How well do first-principles methods describe fcc Fe (Fm-3m)?

Density
- calculated, DFT (PBE): 8.704 g/cm³
- calculated, DFT (r2SCAN): 7.64 g/cm³
- measured: 7.65 g/cm³ (γ, fcc, high-temperature phase)